MgRh₂ in Cm, No. 8 / r2SCAN meta-GGA / volume-normalized absorption cross section of a small nanosphere in water (400–700 nm): 13 μm²/μm³ / volume-normalized absorption cross section of a small nanosphere in water (700–1350 nm): 3.2 μm²/μm³
LaZnIn₃ in I4mm, No. 107 / r2SCAN meta-GGA / volume-normalized absorption cross section of a small nanosphere in water (400–700 nm): 11 μm²/μm³ / volume-normalized absorption cross section of a small nanosphere in water (700–1350 nm): 4.0 μm²/μm³
ZrVMn4 in R3m / r2SCAN meta-GGA / volume-normalized absorption cross section of a small nanosphere in water (400–700 nm): 13 μm²/μm³ / volume-normalized absorption cross section of a small nanosphere in water (700–1350 nm): 4.5 μm²/μm³
Ca₄RhAu₃ in R3̄m, No. 166 / r2SCAN meta-GGA / volume-normalized absorption cross section of a small nanosphere in water (400–700 nm): 41 μm²/μm³ / volume-normalized absorption cross section of a small nanosphere in water (700–1350 nm): 4.9 μm²/μm³
Hf2WAl in P4/mmm / r2SCAN meta-GGA / volume-normalized absorption cross section of a small nanosphere in water (400–700 nm): 9.0 μm²/μm³ / volume-normalized absorption cross section of a small nanosphere in water (700–1350 nm): 5.0 μm²/μm³
V₄Mo₃Pd in P4/mmm, No. 123 / r2SCAN meta-GGA / volume-normalized absorption cross section of a small nanosphere in water (400–700 nm): 9.7 μm²/μm³ / volume-normalized absorption cross section of a small nanosphere in water (700–1350 nm): 2.5 μm²/μm³
SrAg in Cmcm, No. 63 / r2SCAN meta-GGA / volume-normalized absorption cross section of a small nanosphere in water (400–700 nm): 43 μm²/μm³ / volume-normalized absorption cross section of a small nanosphere in water (700–1350 nm): 7.4 μm²/μm³
Cu₃HfTe₄ in P4̄3m, No. 215 / r2SCAN+rVV10 / volume-normalized absorption cross section of a small nanosphere in water (400–700 nm): 4.1 μm²/μm³ / volume-normalized absorption cross section of a small nanosphere in water (700–1350 nm): 7.0 μm²/μm³
SrAu₃Sb in Cmcm, No. 63 / r2SCAN+rVV10 / volume-normalized absorption cross section of a small nanosphere in water (400–700 nm): 24 μm²/μm³ / volume-normalized absorption cross section of a small nanosphere in water (700–1350 nm): 4.5 μm²/μm³
YAgHgCd in F4̄3m, No. 216 / r2SCAN meta-GGA / volume-normalized absorption cross section of a small nanosphere in water (400–700 nm): 21 μm²/μm³ / volume-normalized absorption cross section of a small nanosphere in water (700–1350 nm): 4.3 μm²/μm³
La₂NiCu₃Sn₄ in P4̄m2, No. 115 / r2SCAN meta-GGA / volume-normalized absorption cross section of a small nanosphere in water (400–700 nm): 18 μm²/μm³ / volume-normalized absorption cross section of a small nanosphere in water (700–1350 nm): 6.7 μm²/μm³
Hf₂TiRu in P4/mmm, No. 123 / r2SCAN meta-GGA / volume-normalized absorption cross section of a small nanosphere in water (400–700 nm): 14 μm²/μm³ / volume-normalized absorption cross section of a small nanosphere in water (700–1350 nm): 5.1 μm²/μm³
Pt₅Zn₄Ga in P4/mmm, No. 123 / r2SCAN meta-GGA / volume-normalized absorption cross section of a small nanosphere in water (400–700 nm): 20 μm²/μm³ / volume-normalized absorption cross section of a small nanosphere in water (700–1350 nm): 5.7 μm²/μm³
Y4AlSi4 in C2/m / r2SCAN meta-GGA / volume-normalized absorption cross section of a small nanosphere in water (400–700 nm): 13 μm²/μm³ / volume-normalized absorption cross section of a small nanosphere in water (700–1350 nm): 5.9 μm²/μm³
Sc6GaTe5 in C2/m / r2SCAN+rVV10 / volume-normalized absorption cross section of a small nanosphere in water (400–700 nm): 15 μm²/μm³ / volume-normalized absorption cross section of a small nanosphere in water (700–1350 nm): 9.2 μm²/μm³
KHgSb in P6₃/mmc, No. 194 / r2SCAN+rVV10 / volume-normalized absorption cross section of a small nanosphere in water (400–700 nm): 9.1 μm²/μm³ / volume-normalized absorption cross section of a small nanosphere in water (700–1350 nm): 3.1 μm²/μm³
Y₃Zn₃Al in C2/m, No. 12 / r2SCAN meta-GGA / volume-normalized absorption cross section of a small nanosphere in water (400–700 nm): 26 μm²/μm³ / volume-normalized absorption cross section of a small nanosphere in water (700–1350 nm): 6.0 μm²/μm³
Ca₃Ru in Pnma, No. 62 / r2SCAN meta-GGA / volume-normalized absorption cross section of a small nanosphere in water (400–700 nm): 24 μm²/μm³ / volume-normalized absorption cross section of a small nanosphere in water (700–1350 nm): 6.5 μm²/μm³
PrRu₂B₂ in Fddd, No. 70 / r2SCAN meta-GGA / volume-normalized absorption cross section of a small nanosphere in water (400–700 nm): 13 μm²/μm³ / volume-normalized absorption cross section of a small nanosphere in water (700–1350 nm): 4.8 μm²/μm³
Y₂NiAl₃ in P6₃/mmc, No. 194 / r2SCAN meta-GGA / volume-normalized absorption cross section of a small nanosphere in water (400–700 nm): 14 μm²/μm³ / volume-normalized absorption cross section of a small nanosphere in water (700–1350 nm): 6.5 μm²/μm³
Y2Cu2Sb in P4/mbm / r2SCAN meta-GGA / volume-normalized absorption cross section of a small nanosphere in water (400–700 nm): 16 μm²/μm³ / volume-normalized absorption cross section of a small nanosphere in water (700–1350 nm): 5.2 μm²/μm³
MgIr₂Sn in Fm3̄m, No. 225 / r2SCAN meta-GGA / volume-normalized absorption cross section of a small nanosphere in water (400–700 nm): 15 μm²/μm³ / volume-normalized absorption cross section of a small nanosphere in water (700–1350 nm): 6.3 μm²/μm³
LaNiSb in I4₁md, No. 109 / r2SCAN meta-GGA / volume-normalized absorption cross section of a small nanosphere in water (400–700 nm): 17 μm²/μm³ / volume-normalized absorption cross section of a small nanosphere in water (700–1350 nm): 6.0 μm²/μm³
BaMg₂Si₂ in I4/mmm, No. 139 / r2SCAN meta-GGA / volume-normalized absorption cross section of a small nanosphere in water (400–700 nm): 10 μm²/μm³ / volume-normalized absorption cross section of a small nanosphere in water (700–1350 nm): 3.1 μm²/μm³